## amorphous Ta51Al31Nb18 oxide
r2SCAN+rVV10 results
remark: a learned potential made the glass
harmonic heat capacity at 100 K: 0.149 J/(g K)
harmonic heat capacity at 150 K: 0.225 J/(g K)
harmonic heat capacity at 200 K: 0.287 J/(g K)
harmonic heat capacity at 250 K: 0.335 J/(g K)
harmonic heat capacity at 300 K: 0.372 J/(g K)
harmonic heat capacity at 400 K: 0.422 J/(g K)

## amorphous Si–N–O (40 at.% Si, 40 at.% N and 20 at.% O), S incorporated on the N site, mean value for the sites sampled
HSE06 results
remark: this method missed its lab check in oxides; a learned potential made the glass; only 1 of 6 sites gave a value
vertical level position in the gap measured from EV, charge change +2 to +1: 1.15 eV
energy separation from the vertical +2 → +1 level up to the conduction band edge: 3.63 eV